{"formula": "CdBr", "sg": "P-3m1", "case": "(01-12) surface", "xc": "r²SCAN+rVV10", "surface energy [J/m2]": 0.24}
{"formula": "orthorhombic MnAl₆", "case": "no spin", "xc": "r²SCAN", "energy of formation [eV/atom]": -0.11, "measured": "MnAl6 (Cmcm): formation enthalpy = -21.6 kcal/mol (298 K)"}
{"formula": "CaCuBi", "sg": "P63/mmc", "xc": "GGA-PBE", "volume [Å³/atom]": 25.4}
{"formula": "GaIn3As4 at −1.15% strain", "xc": "GGA-PBEsol", "energy above the binaries [meV per atom]": 13.2}
{"formula": "4H-Ge", "xc": "r²SCAN+rVV10", "energy of formation [eV/atom]": 0.01}
{"formula": "orthorhombic Rb₂Al₂Si₃O₁₀", "sg": "Fdd2", "xc": "HSE", "theoretical band gap [eV]": 6.52}
{"formula": "SiC: 4H-SiC with 3 C added, in charge state +1, structure 01253f", "xc": "PBEsol", "energy from the start [eV]": -5.23}
{"formula": "rhombohedral BaPd₂Ag(0001) surface", "sg": "R3̄m", "xc": "r²SCAN", "surface energy [J/m2]": 0.70}